Crystal; Symmetry; Case; Method; Remark; Result
Hg3Se2Te(010); Cc, #9; film thickness 13.3 Å; DFT (LDA); -; theoretical Eg^dir 0.209 eV
AlAsInSb; P3m1, #156; Pb_In center (next to 1 As and 3 Sb), on 1 of 8 sublattice sites; DFT (LDA); doubtful: it includes the strain energy of another functional's geometry; substitution energy E_sub 1.12 eV
MoVPt2Se8 (molybdenum vanadium platinum selenide); P2, #3; -; rVV10; -; E_f -0.39 eV per atom
Y4PdAg2Ga; R-3m; (10-10) surface, 7.2 Å film; DFT (r2SCAN); -; E_surf 1.19 J m⁻²
Zr6AuSn2; P31m; neutral Sn-on-Zr antisite (4-fold site), 27-atom cell; DFT-PBEsol; -; D(E) averaged from about 0.4 eV below to about 0.4 eV above EF 0.858 states/eV per atom
NbTi5C6; P-3m1; neutral C vacancy (site 2 of 3), 48-atom cell, from the pure elements; DFT (r2SCAN); -; defect formation enthalpy ΔHf 1.20 eV
Mn-Ni-Sn compound MnNiSn; P6_3/mmc, #194; (11-20) face, film thickness 8.6 Å; hybrid DFT (HSE06); -; magnetic moment per atom 1.61 Bohr magnetons per atom
Ti-Ru-Ni-Al compound TiRu2Ni2Al3; Cm, #8; Mo_Ti center, on 1 of 4 sublattice sites; r²SCAN+rVV10+SOC; -; substitution energy E_sub 2.31 eV
SrSc2O4 (strontium scandium oxide); Fd-3m, #227; neutral V_O center, simulation box of 56 atoms; DFT-PBEsol; -; "theoretical largest gap near EF 2.819 eV; theoretical HOMO-LUMO gap 0.536 eV"
As4BGaIn2; Pmm2, #25; neutral As_In center, 32-atom cell, chemical potentials of the pure elements; hybrid DFT (HSE06); doubtful: it includes the strain energy of another functional's geometry; defect formation enthalpy ΔHf 1.95 eV
Ti5Si (titanium silicide); Cmmm, #65; -; HISS; -; theoretical energy band gap 0.00 eV
zircon-type CrO4Y(110); -; film thickness 5.0 Å; hybrid DFT (HSE06); -; max. atomic spin moment ms 1.005 μ_B
TlCuS; P4/nmm; -; HSEsol; -; theoretical Eg^dir 1.514 eV
Y5Te (yttrium telluride); P4/mmm, #123; P_Te center, on 1 of 4 sublattice sites; r²SCAN+D3(BJ)-ATM; -; substitution energy E_sub 0.35 eV
Ag-Cu-Ni-Sn compound AgCu3Ni2Sn2; R-3m, #166; -; DFT (r2SCAN); -; E_f 0.02 eV per atom
Ba2OsInO6 (barium osmium indium oxide); Fm-3m, #225; -; hybrid DFT (HSE06); not the ground state; "theoretical largest gap near EF 2.258 eV; theoretical HOMO-LUMO gap 2.258 eV; max. atomic spin moment ms 1.663 μ_B"